rev-vdW-DF2//r2SCAN+rVV10 gives the reaction [C5H7O2]* + Ru(PhEt)(Et-chd) → [C5H7O2]Ru(PhEt)* + Et-chd (Ru(PhEt)(Et-chd) = (1-ethyl-1,4-cyclohexadiene)(ethylbenzene)ruthenium) at a full inhibitor layer of acetylacetone (enol) (bound by Hacac → C5H7O2* + ½ H2; 2.5 per nm²), less one molecule per cell, on clean Ru(0001) (1.57 nm² periodic slab model) (remark: not checked against measurements; other bonds change too) an E(separated products) − E(separated reactants) of -0.67 eV.

rev-vdW-DF2 gives the reaction CH2C(O)CHC(C)O* → CHC(O)CHC(C)O* + H* on Rh(211) (remark: not checked against measurements) a reaction energy for separately adsorbed reactants and products of 0.17 eV.

RPBE//rev-vdW-DF2 gives the reaction Mo((CH3)3CN)2Cl2* + AlH3* → Mo((CH3)3CN)2Cl* + AlH3Cl* on Mo(110) (remark: this method puts whole depositions too far uphill; a bond is so stretched that an adsorbate may be little more than its pieces) a reaction energy for separately adsorbed reactants and products of 0.12 eV.

RPBE//r2SCAN+rVV10 gives the etch step (*Ge)(*Si)SiH2 + H(g) → (*Ge)SiH3 + *Si• (H• breaking the Si-Si back bond; once the site has reacted with 1 H2) on (2×1)-reconstructed Si0.5Ge0.5(100) surface with each dimer atom terminated by one hydrogen atom (at a site with one Si that starts bonded to H at 1.49, H at 1.49, Si at 2.35 and Ge at 2.39 Å, whose 2.35 Å bond breaks, 1.22 nm² cell) (remark: not checked against measurements; one random arrangement of the alloy) a ΔE (separated reactants → product) of -1.02 eV.

r2SCAN+rVV10 predicts that the reaction Hf(NMe2)4 → Hf(NMe2)3* + NMe2* (Hf(NMe2)4 = tetrakis(dimethylamido)hafnium) at a full inhibitor layer of bis(dimethylamino)dimethylsilane (bound by SiMe2(NMe2)2 → SiC4H12N* + C2H6N*; 1.3 per nm²) on clean W(110) (1.48 nm² periodic slab model) (remark: not checked against measurements; the inhibitors move aside, over an unknown barrier) has a reaction energy before product desorption, relative to the separated reactants of 0.93 eV.

optB88-vdW//r2SCAN+rVV10 gives the reaction [CHO2]* + MoO2Cl2 → Cl* + [CHO2]MoO2Cl* at a full inhibitor layer of HCOOH (bound by HCOOH → CHO2* + ½ H2; 5.6 per nm²) on clean TiN(100) surface (1.78 nm² periodic slab model) (remark: not checked against measurements; in the adsorbed product the ligand only bridges to the surface) a reaction energy before product desorption, relative to the separated reactants of -0.23 eV.

PBE0-D3(BJ) on r2SCAN+rVV10 geometries predicts that the reaction Si-O + H2O → Si-OH + H-O of one molecule with one Si-O bond in amorphous SiO2 (lowest found in a search over such bonds) (remark: the same calculation in r2SCAN+rVV10 missed its lab check on reaction energies; a learned potential made the glass) has a reaction energy ΔE referenced to the isolated molecule and the bare glass, negative if favorable of -0.80 eV.

rev-vdW-DF2 gives H2(a) → 2 H(a) over Ir(111) predosed with Si to 16.5 atoms/nm² (periodic surface cell of 1.03 square nanometres) (remark: not checked against measurements; the surface itself rearranges; the layer has a lower arrangement that the search missed; the layer is metastable) a reaction energy for separately adsorbed reactants and products of -1.07 eV.